Relaxed structures from a DFT study of interstitial H near the interface of SiO2 on the polar faces of 4H-SiC (model 3)

They can include metastable forms and reference structures, such as a clean host or a free molecule. Learned potentials proposed many of the starting structures, and made any amorphous part.

A periodic cell (C91H9O62Si119, net moment 1 μB), relaxed in r2SCAN:
281
Lattice="11.0972 0 0 -0.4268 11.089 0 -0.2774 0.1456 26.3739" pbc="T T T"
C 3.292 7.487 0.526
C 4.13 4.487 0.555
C 0.034 0.061 0.731
C 8.028 0.789 0.663
C 5.026 1.523 0.686
C 1.954 2.186 0.739
C 10.12 3.012 0.721
C 7.128 3.763 0.659
C 1.142 5.195 0.666
C 9.265 5.961 0.742
C 6.305 6.71 0.745
C 0.302 8.196 0.705
C 5.503 9.647 0.658
C 8.499 8.986 0.808
C 2.414 10.416 0.803
Si 3.713 2.754 1.21
Si 2.858 5.738 1.183
Si 9.767 1.265 1.265
Si 6.732 2.028 1.296
Si 0.72 3.495 1.318
Si 8.839 4.243 1.306
Si 5.842 4.981 1.283
Si -0.121 6.456 1.253
Si 8.02 7.204 1.327
Si 5.005 7.942 1.275
Si 2.018 8.649 1.287
Si 4.184 10.883 1.268
Si 10.22 9.454 1.381
Si 7.165 10.186 1.358
Si 1.624 0.54 1.603
C 3.72 2.758 3.15
C 2.932 5.677 3.111
C 9.727 1.276 3.193
C 6.724 2.023 3.189
C 0.745 3.505 3.218
C 8.851 4.237 3.204
C 5.858 4.979 3.18
C -0.154 6.446 3.169
Si 1.61 6.941 3.17
C 8.01 7.218 3.217
C 4.999 7.94 3.184
C 2.046 8.722 3.206
C 7.16 10.163 3.232
C 4.169 10.888 3.189
C 10.177 9.424 3.268
C 1.61 0.545 3.397
Si 6.298 0.3 3.839
Si 8.436 2.51 3.827
Si 5.433 3.257 3.807
Si 2.46 3.997 3.816
Si 10.562 4.741 3.842
Si 7.573 5.475 3.824
Si 4.583 6.212 3.817
Si 6.716 8.432 3.837
Si 3.737 9.171 3.849
Si 3.342 1.047 3.872
Si 0.309 1.796 3.895
Si 9.723 7.696 3.859
Si 0.766 9.888 3.936
Si 8.877 10.652 3.863
H 1.615 7.035 4.934
C 6.298 0.297 5.737
C 8.435 2.515 5.73
C 5.439 3.258 5.713
C 2.46 4.01 5.729
C 10.571 4.751 5.747
C 7.573 5.477 5.727
C 4.577 6.218 5.723
C 6.715 8.429 5.737
C 3.326 1.049 5.765
C 0.318 1.794 5.78
C 9.72 7.694 5.762
C 3.73 9.174 5.756
C 0.76 9.903 5.817
C 8.867 10.648 5.76
C 1.606 6.964 6.016
Si 6.721 2.025 6.348
Si 5.862 4.985 6.346
Si 1.608 0.56 6.404
Si 9.711 1.287 6.381
Si 3.74 2.777 6.367
Si 0.755 3.521 6.383
Si 8.86 4.247 6.353
Si 2.907 5.704 6.425
Si -0.132 6.461 6.442
Si 8.002 7.202 6.364
Si 5.008 7.938 6.371
Si 10.141 9.416 6.412
Si 7.153 10.15 6.368
Si 4.169 10.899 6.382
Si 2.046 8.712 6.477
C 6.718 2.021 8.233
C 8.868 4.251 8.241
C 5.86 4.987 8.239
C 1.603 0.559 8.302
C 9.714 1.283 8.26
C 3.732 2.775 8.254
C 0.758 3.519 8.277
C 2.89 5.717 8.305
C -0.109 6.474 8.32
C 8.009 7.204 8.254
C 5.005 7.935 8.264
C 2.036 8.697 8.348
C 10.142 9.421 8.307
C 7.153 10.142 8.259
C 4.16 10.895 8.269
Si 7.153 3.755 8.84
Si 10.986 0.061 8.936
Si 8.005 0.784 8.866
Si 5.002 1.539 8.877
Si 2.037 2.288 8.925
Si 10.143 3.006 8.88
Si 4.157 4.485 8.911
Si 1.176 5.239 8.934
Si 9.285 5.979 8.905
Si 6.303 6.714 8.875
Si 3.307 7.443 8.946
Si 8.438 8.917 8.926
Si 5.441 9.66 8.891
Si 2.457 10.418 8.945
Si 0.322 8.202 8.97
C 7.998 0.772 10.741
C 7.157 3.757 10.707
C 10.979 0.068 10.85
C 4.991 1.538 10.764
C 2.04 2.293 10.836
C 10.144 2.996 10.762
C 4.145 4.489 10.801
C 1.171 5.245 10.832
C 9.306 5.985 10.787
C 6.311 6.717 10.757
C 8.449 8.907 10.843
C 5.437 9.653 10.778
C 2.452 10.417 10.834
C 3.295 7.437 10.852
C 0.33 8.214 10.886
Si 6.718 2.024 11.294
Si 8.873 4.247 11.326
Si 5.872 4.987 11.323
Si 9.662 1.296 11.436
Si 0.734 3.518 11.427
Si 5.02 7.923 11.407
Si 7.149 10.141 11.398
Si 4.169 10.896 11.406
Si 1.6 0.566 11.455
Si 3.757 2.781 11.482
Si 2.869 5.704 11.493
Si -0.094 6.482 11.482
Si 8.015 7.163 11.453
Si 2.045 8.704 11.51
Si 10.142 9.442 11.53
C 6.712 2.005 13.105
C 8.901 4.259 13.148
C 5.854 4.994 13.14
C 1.6 0.596 13.338
C 0.704 3.523 13.307
C 5.025 7.89 13.28
C 7.135 10.118 13.274
C 4.187 10.891 13.289
C 9.608 1.306 13.364
C -0.068 6.493 13.401
C 8.022 7.118 13.382
C 2.076 8.729 13.445
C 3.788 2.787 13.463
C 2.862 5.682 13.452
C 10.149 9.468 13.494
Si 6.319 0.341 13.785
Si 3.356 1.031 13.931
Si 0.234 1.801 13.858
Si 8.279 2.659 13.875
Si 5.644 3.307 13.905
Si 10.509 4.764 13.901
Si 7.533 5.272 13.9
Si 4.63 6.147 13.878
Si 6.736 8.361 13.863
Si 9.711 7.691 14.034
Si 3.85 9.169 13.98
Si 8.773 10.668 14.013
Si 2.384 3.92 14.059
Si 1.646 7.002 14.051
Si 0.801 10 14.083
C 7.16 3.733 15.126
O 6.438 0.561 15.402
O 0.084 1.87 15.471
O 10.207 4.828 15.531
O 4.853 5.952 15.49
H 9.698 7.659 15.518
O 6.698 8.265 15.489
O 3.418 0.852 15.555
O 4.218 9.153 15.613
O 8.45 10.685 15.648
O 2.043 3.64 15.693
O 1.77 7.199 15.688
O 1.006 10.249 15.729
H 7.166 3.725 16.211
Si 1.007 2.649 16.539
Si 5.54 8.756 16.513
Si 7.102 11.111 16.466
Si 2.395 0.171 16.606
Si 10.508 4.882 17.116
Si 4.708 6.053 17.087
Si 1.863 6.753 17.241
O 6.291 9.962 17.298
O 1.7 1.447 17.355
O 7.904 1.215 17.469
O -0.005 3.428 17.532
O 0.587 5.87 17.517
O 3.174 5.866 17.503
O 5.199 7.542 17.525
O 5.519 4.869 17.805
O 2.729 10.528 17.813
O 9.314 5.497 18.027
O 1.83 7.857 18.42
Si 7.604 1.674 18.967
O 7.047 3.189 19.022
Si 5.73 4.107 19.212
Si 9.628 6.271 19.447
O 10.506 7.652 19.422
Si 2.588 10.528 19.425
O 4.474 3.171 19.622
O 6.53 0.687 19.692
Si 0.909 8.223 19.715
O 9.001 1.61 19.782
O 1.16 9.833 19.836
O 3.842 9.615 19.914
O 8.181 6.673 20.02
O 3.075 0.935 20.058
O 10.43 5.171 20.346
O 5.976 5.223 20.352
O 5.896 7.881 20.502
Si 3.852 2.178 20.755
Si 6.773 6.558 20.793
Si 4.786 8.935 21.036
O 1.357 7.623 21.163
Si 6.281 0.604 21.306
Si 9.055 1.695 21.39
O 5.03 1.55 21.677
O 2.912 3.042 21.735
O 9.41 3.194 21.83
Si 10.358 4.497 21.813
O 5.582 10.162 21.757
O 10.132 0.663 21.997
O 7.608 1.235 21.986
O 3.824 8.113 22.03
O 2.794 5.689 22.061
Si 2.474 7.266 22.278
O 0.692 4.139 22.442
O 7.103 6.396 22.374
Si 2.296 4.249 22.605
O 9.647 5.579 22.758
O 8.74 9.64 23.246
Si 8.261 6.005 23.421
Si 9.504 11.059 23.435
O 2.028 7.587 23.838
O -0.122 11.025 24.099
O 2.72 4.184 24.181
O 8.672 7.285 24.3
Si 8.056 8.745 24.41
O 9.04 0.831 24.462
O 7.786 4.908 24.481
O 6.449 8.617 24.504
O 5.3 4.125 24.562
O 3.967 9.123 24.645
O 7.16 2.429 24.652
O 4.104 6.4 24.71
O 5.968 11.107 24.651
Si 3.198 7.729 25.008
Si 3.939 4.816 25.068
Si 7.601 0.99 25.184
Si 6.769 3.876 25.177
Si 5.387 9.679 25.173
Si 0.82 0.415 25.544
O 1.342 1.994 25.688
O 8.523 9.448 25.782
O 1.762 10.597 25.75
H 0.813 5.267 25.943
H 4.759 1.649 25.961
H 9.878 3.181 25.996
H 8.962 6.102 26.029
H 6.049 6.854 26.024
H -0.011 8.402 25.983

A periodic cell (C91H9O62Si119, charge +1), relaxed in r2SCAN:
281
Lattice="11.0972 0 0 -0.4268 11.089 0 -0.2774 0.1456 26.3739" pbc="T T T"
C 4.125 4.501 0.592
C 3.278 7.486 0.57
C 0.04 0.06 0.729
C 8.033 0.793 0.655
C 5.031 1.531 0.683
C 1.96 2.193 0.732
C 10.13 3.018 0.713
C 7.136 3.768 0.663
C 1.155 5.227 0.734
C 6.315 6.712 0.745
C 5.509 9.65 0.66
C 9.3 5.972 0.781
C 0.334 8.177 0.775
C 8.508 8.987 0.803
C 2.417 10.417 0.823
Si 3.718 2.759 1.214
Si 2.869 5.743 1.246
Si 9.771 1.269 1.251
Si 6.74 2.033 1.29
Si 0.726 3.504 1.317
Si 8.848 4.247 1.303
Si 5.851 4.984 1.286
Si 8.03 7.208 1.324
Si 5.015 7.944 1.278
Si 2.036 8.659 1.341
Si 7.172 10.19 1.347
Si 4.192 10.889 1.259
Si -0.104 6.461 1.352
Si 10.227 9.452 1.375
Si 1.627 0.555 1.59
C 9.729 1.281 3.186
C 6.728 2.025 3.185
C 3.723 2.763 3.153
C 0.746 3.502 3.218
C 8.856 4.242 3.203
C 5.86 4.982 3.182
C 2.887 5.732 3.167
C -0.095 6.466 3.246
C 8.018 7.22 3.217
C 5.014 7.941 3.182
C 2.049 8.668 3.238
C 7.164 10.166 3.226
C 4.171 10.892 3.184
C 10.178 9.433 3.267
C 1.617 0.557 3.386
Si 6.302 0.304 3.832
Si 8.438 2.516 3.822
Si 5.437 3.258 3.805
Si 2.459 4.002 3.813
Si 10.565 4.739 3.846
Si 7.576 5.477 3.823
Si 4.587 6.216 3.817
Si 6.725 8.434 3.832
Si 3.755 9.171 3.835
Si 8.874 10.661 3.846
Si 3.347 1.051 3.866
Si 0.307 1.797 3.887
Si 1.618 6.945 3.852
Si 9.722 7.701 3.858
Si 0.782 9.903 3.855
C 6.295 0.303 5.73
C 8.434 2.52 5.726
C 5.436 3.25 5.71
C 2.46 3.996 5.723
C 10.574 4.74 5.746
C 7.577 5.475 5.724
C 4.589 6.214 5.72
C 6.729 8.428 5.732
C 3.778 9.176 5.74
C 8.839 10.672 5.748
C 3.311 1.024 5.762
C 0.317 1.771 5.776
C 1.622 6.96 5.76
C 9.718 7.708 5.769
H 0.392 8.817 5.751
C 0.779 9.861 5.761
Si 6.722 2.027 6.347
Si 5.863 4.978 6.346
Si 1.604 0.57 6.427
Si 9.701 1.302 6.385
Si 3.736 2.769 6.366
Si 0.759 3.512 6.383
Si 8.862 4.247 6.355
Si 2.895 5.71 6.374
Si -0.092 6.455 6.397
Si 7.998 7.191 6.369
Si 5.035 7.924 6.37
Si 2.158 8.635 6.438
Si 7.128 10.153 6.37
Si 4.178 10.899 6.383
Si 9.992 9.438 6.465
C 6.719 2.018 8.229
C 3.73 2.766 8.246
C 8.87 4.249 8.236
C 5.861 4.981 8.232
C 1.598 0.541 8.296
C 9.712 1.281 8.257
C 0.76 3.51 8.27
C 2.883 5.72 8.264
C -0.09 6.473 8.279
C 8.012 7.201 8.251
C 5.012 7.93 8.257
C 2.043 8.676 8.299
C 10.137 9.425 8.31
C 7.152 10.14 8.256
C 4.163 10.89 8.262
Si 7.154 3.752 8.84
Si 10.98 0.067 8.947
Si 8.002 0.784 8.87
Si 5.004 1.536 8.877
Si 2.04 2.284 8.925
Si 10.143 3.006 8.882
Si 4.153 4.484 8.893
Si 1.182 5.234 8.92
Si 9.296 5.976 8.89
Si 6.306 6.705 8.876
Si 3.315 7.427 8.935
Si 0.33 8.189 8.949
Si 8.425 8.91 8.939
Si 5.442 9.654 8.893
Si 2.464 10.403 8.93
C 7.999 0.768 10.738
C 7.158 3.753 10.701
C 10.979 0.065 10.846
C 4.992 1.533 10.757
C 2.041 2.285 10.827
C 10.145 2.992 10.757
C 4.143 4.487 10.783
C 1.174 5.24 10.815
C 9.315 5.983 10.77
C 6.315 6.712 10.751
C 3.297 7.431 10.836
C 8.451 8.904 10.841
C 5.439 9.648 10.773
C 2.452 10.406 10.814
C 0.334 8.211 10.863
Si 6.718 2.022 11.294
Si 8.875 4.245 11.321
Si 5.871 4.982 11.318
Si 9.661 1.294 11.439
Si 0.735 3.515 11.422
Si 5.022 7.917 11.404
Si 7.149 10.139 11.4
Si 4.17 10.891 11.402
Si 1.603 0.559 11.451
Si 3.758 2.778 11.477
Si 2.87 5.699 11.487
Si -0.089 6.477 11.473
Si 8.019 7.155 11.451
Si 2.048 8.697 11.502
Si 10.146 9.437 11.527
C 6.713 2 13.101
C 8.902 4.257 13.139
C 5.853 4.989 13.131
C 1.603 0.592 13.329
C 0.706 3.521 13.297
C 5.025 7.884 13.273
C 7.136 10.113 13.27
C 4.187 10.886 13.28
C 9.61 1.302 13.36
C 2.863 5.679 13.441
C -0.065 6.491 13.389
C 8.024 7.113 13.373
C 2.078 8.726 13.432
C 3.788 2.784 13.452
C 10.152 9.463 13.485
Si 6.319 0.336 13.784
Si 3.358 1.028 13.928
Si 0.236 1.799 13.854
Si 8.28 2.657 13.872
Si 5.645 3.303 13.902
Si 10.509 4.762 13.897
Si 7.533 5.267 13.895
Si 4.63 6.142 13.877
Si 6.736 8.355 13.859
Si 1.649 7 14.046
Si 9.713 7.686 14.028
Si 3.852 9.165 13.975
Si 8.774 10.664 14.011
Si 2.385 3.917 14.053
Si 0.805 9.997 14.079
C 7.16 3.731 15.119
O 6.441 0.557 15.397
O 3.421 0.848 15.548
O 0.087 1.871 15.464
O 10.2 4.826 15.523
O 4.853 5.94 15.485
H 9.701 7.655 15.51
O 6.696 8.254 15.483
O 4.22 9.15 15.604
O 8.451 10.678 15.642
O 2.047 3.639 15.682
O 1.779 7.205 15.677
O 1.014 10.247 15.721
H 7.166 3.726 16.205
Si 1.01 2.65 16.535
Si 5.539 8.748 16.509
Si 7.103 11.105 16.466
Si 2.4 0.17 16.607
Si 10.504 4.885 17.112
Si 4.704 6.044 17.085
Si 1.862 6.757 17.235
O 1.703 1.448 17.347
O 6.291 9.954 17.291
O 7.906 1.209 17.465
O 0.001 3.435 17.523
O 0.577 5.885 17.492
O 3.167 5.859 17.49
O 5.193 7.536 17.517
O 5.513 4.865 17.808
O 2.731 10.531 17.816
O 9.313 5.492 18.03
O 1.835 7.854 18.42
Si 7.604 1.669 18.964
O 7.041 3.181 19.016
Si 5.728 4.102 19.217
Si 9.626 6.271 19.449
O 10.511 7.648 19.422
Si 2.587 10.531 19.432
O 4.47 3.173 19.634
O 6.535 0.678 19.691
Si 0.912 8.221 19.716
O 9.002 1.609 19.779
O 1.16 9.831 19.836
O 3.838 9.615 19.923
O 8.18 6.68 20.02
O 3.072 0.937 20.068
O 5.986 5.215 20.358
O 10.424 5.173 20.355
O 5.882 7.872 20.505
Si 3.855 2.177 20.767
Si 6.774 6.557 20.793
Si 4.783 8.932 21.043
O 1.361 7.621 21.166
Si 6.287 0.596 21.304
Si 9.058 1.691 21.384
O 5.037 1.543 21.68
O 2.928 3.04 21.765
O 9.411 3.189 21.833
Si 10.358 4.492 21.817
O 5.586 10.155 21.762
O 10.141 0.664 21.994
O 7.616 1.223 21.988
O 2.798 5.692 22.087
O 3.821 8.122 22.051
Si 2.473 7.269 22.287
O 0.694 4.135 22.444
O 7.109 6.405 22.376
Si 2.296 4.249 22.62
O 9.648 5.563 22.778
O 8.744 9.639 23.244
Si 8.262 6.007 23.425
Si 9.509 11.058 23.426
O 2.02 7.588 23.853
O -0.118 11.013 24.098
O 2.702 4.195 24.208
O 8.68 7.283 24.311
Si 8.067 8.744 24.408
O 9.046 0.828 24.462
O 7.766 4.931 24.499
O 6.46 8.622 24.518
O 5.279 4.119 24.601
O 7.164 2.439 24.651
O 4.096 6.407 24.75
O 3.963 9.117 24.676
O 5.964 11.112 24.655
Si 3.178 7.73 25.028
Si 3.921 4.824 25.091
Si 7.603 0.996 25.17
Si 6.763 3.883 25.18
Si 5.39 9.681 25.172
Si 0.827 0.398 25.539
O 1.364 1.973 25.688
O 8.549 9.444 25.781
O 1.751 10.556 25.774
H 4.761 1.66 25.958
H 9.886 3.189 25.988
H 0.822 5.368 26.008
H 6.059 6.855 26.024
H 9.058 6.135 26.065
H 0.053 8.327 26.05

A periodic cell (C91H9O62Si119, charge +1), relaxed in r2SCAN:
281
Lattice="11.0972 0 0 -0.4268 11.089 0 -0.2774 0.1456 26.3739" pbc="T T T"
C 4.126 4.489 0.582
C 3.275 7.48 0.57
C 0.038 0.048 0.737
C 8.031 0.785 0.659
C 5.028 1.521 0.684
C 1.958 2.179 0.737
C 10.127 3.007 0.714
C 7.132 3.76 0.662
C 1.153 5.213 0.72
C 6.311 6.705 0.746
C 5.508 9.643 0.663
C 9.291 5.96 0.774
C 0.332 8.168 0.774
C 8.509 8.979 0.808
C 2.416 10.408 0.829
Si 3.716 2.748 1.213
Si 2.87 5.73 1.223
Si 9.77 1.257 1.258
Si 6.737 2.024 1.29
Si 0.724 3.491 1.314
Si 8.843 4.236 1.301
Si 5.849 4.977 1.283
Si -0.111 6.447 1.331
Si 8.027 7.2 1.325
Si 5.012 7.939 1.279
Si 2.031 8.653 1.345
Si 4.191 10.881 1.264
Si 10.228 9.442 1.389
Si 7.173 10.182 1.353
Si 1.624 0.54 1.604
C 2.896 5.711 3.144
C 9.728 1.27 3.19
C 6.724 2.018 3.186
C 3.721 2.756 3.152
C 0.745 3.491 3.215
C 8.849 4.23 3.201
C 5.857 4.977 3.181
C -0.101 6.445 3.226
C 8.016 7.21 3.217
C 5.01 7.938 3.185
C 2.042 8.652 3.248
C 7.166 10.159 3.23
C 4.168 10.884 3.188
C 10.18 9.418 3.277
C 1.616 0.538 3.399
Si 6.302 0.296 3.835
Si 8.435 2.502 3.823
Si 5.435 3.252 3.805
Si 2.456 3.992 3.806
Si 10.557 4.721 3.838
Si 7.573 5.469 3.822
Si 4.587 6.213 3.809
Si 1.622 6.907 3.766
Si 6.726 8.43 3.835
Si 3.747 9.166 3.839
Si 3.345 1.046 3.871
Si 0.308 1.786 3.892
Si 9.722 7.687 3.859
Si 0.771 9.886 3.924
Si 8.879 10.647 3.861
H 0.909 7.831 5.536
C 6.306 0.296 5.732
C 8.43 2.502 5.726
C 5.436 3.259 5.71
C 2.446 4.027 5.721
C 10.551 4.709 5.741
C 7.568 5.474 5.724
C 4.57 6.229 5.716
C 1.558 6.953 5.713
C 6.725 8.427 5.733
C 3.764 9.185 5.746
C 3.327 1.055 5.763
C 0.319 1.783 5.776
C 9.723 7.68 5.765
C 0.775 9.893 5.817
C 8.874 10.64 5.757
Si 6.719 2.023 6.347
Si 5.858 4.983 6.346
Si 1.611 0.565 6.406
Si 9.71 1.28 6.382
Si 3.738 2.785 6.366
Si 0.749 3.504 6.385
Si 8.84 4.227 6.355
Si 2.905 5.72 6.387
Si -0.176 6.391 6.422
Si 7.999 7.196 6.367
Si 5.029 7.939 6.373
Si 10.138 9.413 6.421
Si 7.159 10.148 6.37
Si 4.184 10.919 6.384
Si 2.124 8.779 6.479
C 6.716 2.02 8.229
C 3.727 2.778 8.246
C 8.863 4.246 8.236
C 5.855 4.989 8.23
C 8.01 7.202 8.25
C 1.603 0.555 8.297
C 9.713 1.279 8.256
C 0.756 3.513 8.271
C 2.869 5.738 8.258
C -0.098 6.467 8.285
C 5.009 7.936 8.258
C 2.04 8.678 8.319
C 10.143 9.418 8.304
C 7.155 10.141 8.255
C 4.161 10.897 8.264
Si 7.148 3.753 8.841
Si 10.985 0.06 8.939
Si 8.004 0.783 8.868
Si 5.001 1.543 8.878
Si 2.036 2.285 8.926
Si 10.139 3.001 8.881
Si 4.149 4.491 8.891
Si 1.173 5.232 8.925
Si 9.283 5.974 8.896
Si 6.306 6.713 8.876
Si 3.315 7.44 8.941
Si 8.438 8.915 8.929
Si 5.445 9.662 8.892
Si 2.46 10.421 8.938
Si 0.319 8.196 8.956
C 7.997 0.771 10.737
C 7.154 3.757 10.701
C 10.978 0.066 10.845
C 4.988 1.539 10.758
C 2.038 2.291 10.829
C 10.142 2.994 10.757
C 4.138 4.495 10.78
C 1.171 5.243 10.816
C 9.311 5.984 10.773
C 6.313 6.717 10.75
C 3.295 7.435 10.839
C 8.45 8.906 10.838
C 5.438 9.652 10.773
C 2.45 10.41 10.82
C 0.332 8.21 10.867
Si 6.716 2.024 11.293
Si 8.872 4.246 11.322
Si 5.868 4.988 11.317
Si 9.66 1.294 11.437
Si 0.732 3.516 11.423
Si 5.021 7.922 11.404
Si 7.149 10.141 11.398
Si 4.169 10.896 11.404
Si 1.599 0.564 11.452
Si 3.754 2.783 11.477
Si 2.866 5.704 11.489
Si -0.092 6.479 11.477
Si 8.017 7.161 11.45
Si 2.045 8.7 11.505
Si 10.143 9.44 11.527
C 6.71 2.003 13.101
C 8.899 4.259 13.14
C 5.85 4.992 13.13
C 1.601 0.595 13.33
C 0.703 3.524 13.299
C 5.023 7.888 13.273
C 7.135 10.115 13.269
C 4.186 10.89 13.282
C 9.607 1.304 13.359
C 2.86 5.682 13.442
C -0.068 6.492 13.392
C 8.022 7.116 13.373
C 2.076 8.728 13.434
C 3.786 2.788 13.452
C 10.15 9.465 13.485
Si 6.319 0.339 13.784
Si 3.356 1.031 13.928
Si 0.233 1.801 13.855
Si 8.277 2.659 13.872
Si 5.642 3.306 13.901
Si 10.506 4.764 13.898
Si 7.53 5.27 13.893
Si 4.628 6.145 13.876
Si 6.734 8.358 13.859
Si 1.647 7.002 14.047
Si 9.71 7.689 14.029
Si 3.85 9.168 13.975
Si 8.772 10.666 14.01
Si 2.382 3.92 14.054
Si 0.802 10 14.08
C 7.157 3.734 15.118
O 6.442 0.56 15.397
O 3.419 0.852 15.548
O 0.085 1.872 15.465
O 10.196 4.827 15.524
O 4.851 5.943 15.484
H 9.698 7.657 15.511
O 6.695 8.257 15.482
O 4.219 9.153 15.604
O 8.45 10.679 15.641
O 2.044 3.641 15.683
O 1.778 7.206 15.679
O 1.012 10.249 15.721
H 7.162 3.729 16.204
Si 1.008 2.651 16.536
Si 5.538 8.751 16.509
Si 7.103 11.107 16.466
Si 2.399 0.172 16.606
Si 10.502 4.886 17.112
Si 4.704 6.045 17.084
Si 1.862 6.756 17.235
O 1.702 1.45 17.348
O 6.29 9.956 17.291
O 7.908 1.209 17.467
O -0.002 3.435 17.524
O 0.577 5.883 17.493
O 3.168 5.859 17.49
O 5.192 7.537 17.517
O 5.515 4.866 17.806
O 2.731 10.53 17.814
O 9.311 5.494 18.029
O 1.834 7.853 18.42
Si 7.606 1.67 18.966
O 7.046 3.183 19.015
Si 5.731 4.102 19.213
Si 9.625 6.271 19.449
O 10.51 7.648 19.423
Si 2.589 10.528 19.43
O 4.474 3.168 19.627
O 6.536 0.68 19.692
Si 0.911 8.22 19.716
O 9.004 1.607 19.782
O 1.161 9.83 19.836
O 3.84 9.611 19.919
O 8.18 6.678 20.023
O 3.076 0.934 20.066
O 5.984 5.214 20.356
O 10.424 5.17 20.352
O 5.883 7.87 20.512
Si 3.858 2.176 20.762
Si 6.773 6.553 20.795
Si 4.782 8.932 21.043
O 1.359 7.619 21.166
Si 6.287 0.597 21.305
Si 9.059 1.689 21.388
O 5.038 1.546 21.68
O 2.927 3.043 21.753
O 9.413 3.187 21.835
Si 10.359 4.491 21.815
O 5.584 10.156 21.762
O 10.14 0.661 22
O 7.616 1.222 21.99
O 2.799 5.693 22.087
O 3.818 8.125 22.051
Si 2.471 7.269 22.287
O 0.696 4.134 22.441
O 7.108 6.394 22.379
Si 2.297 4.247 22.613
O 9.652 5.565 22.775
O 8.741 9.634 23.249
Si 8.264 6 23.425
Si 9.508 11.052 23.432
O 2.017 7.587 23.853
O -0.12 11.003 24.106
O 2.707 4.186 24.201
O 8.677 7.276 24.313
Si 8.066 8.737 24.413
O 9.046 0.824 24.467
O 7.779 4.915 24.497
O 6.458 8.614 24.523
O 5.287 4.124 24.59
O 7.157 2.428 24.654
O 4.092 6.404 24.749
O 3.963 9.113 24.677
O 5.965 11.103 24.657
Si 3.175 7.728 25.027
Si 3.924 4.818 25.082
Si 7.603 0.988 25.174
Si 6.766 3.876 25.177
Si 5.39 9.674 25.175
Si 0.824 0.385 25.547
O 1.363 1.96 25.694
O 8.549 9.436 25.786
O 1.749 10.543 25.78
H 4.759 1.649 25.959
H 9.881 3.175 25.989
H 0.82 5.345 25.994
H 6.054 6.852 26.024
H 0.052 8.331 26.05
H 9.038 6.121 26.058
